Simulation summary

HfZrPt6 (space group P63/mmc)
functional: r²SCAN
permittivity at 633 nm (ε1): 18
permittivity at 633 nm (ε2): 30